DFT-r2SCAN predicts that Sc₁₅Zr₂₁B₄C₃₆ in #123 has a bulk elastic modulus of 186 GPa.
DFT-r2SCAN predicts that NbCo in Pm-3m has a largest local moment of 1.71 μB, a saturation magnetisation μ_0M_s of 0.74 T, a magnitude of the spin polarisation P at the Fermi energy of 25 % and an energetic preference for ferromagnetism over the lowest-lying alternative ordering of 56.5 meV per magnetic atom.
r2SCAN+rVV10 predicts that Rb₂CuTaTe₂Se₂ in #43 has a density of 5.14 g/cm³, an E_hull (compound itself excluded from the hull) of 16 meV atom⁻¹ and an E_coh per atom of 3.99 eV per atom.
DFT-PBEsol predicts that a (112̄4)-oriented surface of nickeline (NiAs) (non-spin-polarized) has a surface energy of 1.13 J/m2.
r2SCAN+rVV10 predicts that the arsenopyrite-type RhSb₂ (111̄) surface has a vacuum work function of 4.57 eV.
DFT-r2SCAN predicts that Zr₃Sb in #86 (elements: metals) has a minimum swap energy ΔE_swap over pairs of unlike atoms of 2.98 eV.
DFT-PBEsol predicts that AgFe₂SnSe₆ in #2 has a formation energy per atom of -0.30 eV per atom.
DFT-r2SCAN predicts that the SrLaScHfO₆ (010) surface in #7 has a valence band maximum below the vacuum level of 6.12 eV.
DFT-HSE06 gives Y₁₅CdIn₁₅SiO₄₈ in #1 an atomic volume of 12.7 Å3/atom.
r2SCAN+U+rVV10 predicts that Cu₁₅O₁₄(O₂) in #2 has a largest local moment of 0.65 μB, a saturation magnetisation μ_0M_s of 0.00 T and an energetic preference for ferromagnetism over the lowest-lying alternative ordering of -56 meV per magnetic atom.
DFT-r2SCAN gives BaCaZn in #164 an atomic volume of 41.1 Å3/atom.
a search for hops corrected in HSE06 (with a learned potential, which alone relaxed some or all structures) predicts that TiSi₂O₆ in #60 (ion: Cu, by: interstitial, directions: 1) has a HSE06 diffusion barrier for interstitial copper along the most favourable path of 1.71 eV.
DFT-r2SCAN predicts that FeNi3Si8 in Pm-3m has a bulk elastic modulus of 183 GPa.
DFT-r2SCAN predicts that the ThB₂ (213̄1) surface in #191 has a vacuum work function of 2.73 eV.
DFT-r2SCAN gives Sr₂LaV₂O₇ in #12 a bulk elastic modulus of 162 GPa.
DFT-HSE06 gives LiAgBeGeS₄ in #82 a net spin moment of 0.00 μB per atom.
DFT-r2SCAN gives Mg₃Ni₃Al₂ in #166 a theoretical E_g of 0.00 eV.
r2SCAN+rVV10 gives CsScTe₂ in #166 an area-weighted mean surface energy from the Wulff construction of 0.33 J/m2, an ECS flatness of 1, an elongation of the Wulff shape of 1.16 and a formation energy of a 5 nm nanoparticle of -1.378 eV per atom.
DFT-PBEsol predicts that Ta2NiOs2Rh in Pmma has a density of 17.42 g/cm³, an E_hull (compound itself excluded from the hull) of 47 meV atom⁻¹ and a density of states at the Fermi level of 0.48 per eV per atom.
DFT-r2SCAN gives CuAlGe₂P₄ in #7 a bulk elastic modulus of 92 GPa.
the study of adsorption in the RPA (on RPBE's orbitals and structures) gives the Ru₃Zn (001) surface in #12 (sites: 2) a RPA energy of atop CO relative to its most stable non-atop site of -0.27 eV.
DFT (LDA) predicts that the LaGaN (111) surface in #129 has a surface energy of 0.94 J/m2.
r2SCAN+rVV10 gives the CaAs₂ (101) surface in #11 a surface energy of 0.68 J/m2.
DFT-r2SCAN predicts that Ti4CuAu3 in Pmma has a net spin moment of 0.00 μB per atom.
DFT-r2SCAN predicts that the Sr₁₁P₆O₂ (001) surface in #115 has a surface energy of 0.59 J/m2.
DFT (LDA) gives Zn₂₄S₂₃ in #6 an atomic volume of 18.5 Å3/atom.
DFT-r2SCAN predicts that Hf₃ZrO₈ in #1 has a net spin moment of 0.00 μB per atom.
DFT-r2SCAN predicts that Pd₂PtSi in #62 has a bulk elastic modulus of 188 GPa.
DFT-r2SCAN gives the SrCaYBiO₆ (11̄0) surface in #2 a surface energy of 1.17 J/m2.
DFT-r2SCAN gives ScHf2N3 in P-3m1 a surface energy γ of the lowest-energy face in its most stable termination of 1.64 J/m2 and a work function ϕ of the energetically favoured termination of the easiest-to-form crystal face of 1.93 eV.
a learned potential (on structures that it relaxed and DFT didn't) gives Zn₆Ga₁₀Ge₉N₂₆ in #143 (ion: Cu, by: interstitial, directions: 1) a MLFF-predicted migration energy E_m of Cu_i along the easiest route of 5.12 eV.
DFT-r2SCAN gives Cs₂Rb₃Sr₂Ta₂O₈F₃ in #2 an atomic volume of 24.4 Å3/atom.